[DFT (r2SCAN)] TaAuZn (space group P4/nmm, No. 129): CIELAB lightness = 83, CIE a* = -2, color parameter b* = 6, CIELAB chroma = 6
[DFT (r2SCAN)] Zr3C2Sb (space group P63/mmc, No. 194): CIELAB lightness = 77, CIE a* = 6, color parameter b* = 9, CIELAB chroma = 11
[DFT (r2SCAN)] BaZn3Al2 (space group Cmcm): CIELAB lightness = 85, CIE a* = -1, color parameter b* = 1, CIELAB chroma = 1
[DFT (r2SCAN)] Sr2PdPt3Si4 (space group P-4m2, No. 115): CIELAB lightness = 83, CIE a* = -5, color parameter b* = 17, CIELAB chroma = 18
[DFT (r2SCAN)] BaAg2Al2 (space group P4/nmm, No. 129): CIELAB lightness = 85, CIE a* = 0.00, color parameter b* = 6, CIELAB chroma = 6
[r2SCAN+rVV10] Pd2GaTe3 (space group P-3m1, No. 164): CIELAB lightness = 86, CIE a* = 0.00, color parameter b* = 5, CIELAB chroma = 5
[DFT (r2SCAN)] TiHg2Cd (space group P4/mmm, No. 123): CIELAB lightness = 74, CIE a* = 2, color parameter b* = -4, CIELAB chroma = 4
[DFT (r2SCAN)] LaRhPt4 (space group Cmmm, No. 65): CIELAB lightness = 83, CIE a* = 0.00, color parameter b* = 2, CIELAB chroma = 2
[DFT (r2SCAN)] YCoGa3 (space group Pm-3m): CIELAB lightness = 80, CIE a* = -1, color parameter b* = -1, CIELAB chroma = 1
[DFT (r2SCAN)] Mn3Ni (space group P4/mmm, No. 123): CIELAB lightness = 71, CIE a* = -1, color parameter b* = -1, CIELAB chroma = 1
[DFT (r2SCAN)] RhIr2Al3 (space group P4/mmm): CIELAB lightness = 72, CIE a* = 2, color parameter b* = 5, CIELAB chroma = 5
[DFT (r2SCAN)] Sr3PdGa3Ge2 (space group P-62m): CIELAB lightness = 80, CIE a* = -2, color parameter b* = 8, CIELAB chroma = 8
[DFT (r2SCAN)] NiPd2Ge4 (space group R-3m, No. 166): CIELAB lightness = 80, CIE a* = 1, color parameter b* = -1, CIELAB chroma = 1
[DFT (r2SCAN)] MgCu7 (space group Fm-3m, No. 225): CIELAB lightness = 87, CIE a* = 0.00, color parameter b* = 17, CIELAB chroma = 17
[DFT (r2SCAN)] TiPdPtGa (space group F-43m, No. 216): CIELAB lightness = 74, CIE a* = 0.00, color parameter b* = 11, CIELAB chroma = 11
[DFT (r2SCAN)] Y3ScO (space group Pm-3m, No. 221): CIELAB lightness = 76, CIE a* = -2, color parameter b* = 3, CIELAB chroma = 3
[DFT (r2SCAN)] HfNi5P4 (space group Immm, No. 71): CIELAB lightness = 76, CIE a* = -2, color parameter b* = 4, CIELAB chroma = 5
[DFT (r2SCAN)] MgCu3P2 (space group C2/m, No. 12): CIELAB lightness = 71, CIE a* = 0.00, color parameter b* = -1, CIELAB chroma = 1
[DFT (r2SCAN)] BaCo2P2 (space group I4/mmm, No. 139): CIELAB lightness = 68, CIE a* = 2, color parameter b* = 4, CIELAB chroma = 4
[DFT (r2SCAN)] La2Pt (space group Pnma, No. 62): CIELAB lightness = 81, CIE a* = -2, color parameter b* = 11, CIELAB chroma = 12
[DFT (r2SCAN)] EuCuAs (space group P63/mmc, No. 194): CIELAB lightness = 72, CIE a* = -4, color parameter b* = -2, CIELAB chroma = 4
[DFT (r2SCAN)] SrMg2Ge2 (space group I4/mmm): CIELAB lightness = 76, CIE a* = -2, color parameter b* = 3, CIELAB chroma = 3
[DFT (r2SCAN)] CaLaPt (space group P4/mmm, No. 123): CIELAB lightness = 83, CIE a* = -9, color parameter b* = 25, CIELAB chroma = 26
[DFT (r2SCAN)] La2Ir4ZnSb3 (space group P-4m2): CIELAB lightness = 73, CIE a* = 2, color parameter b* = -1, CIELAB chroma = 2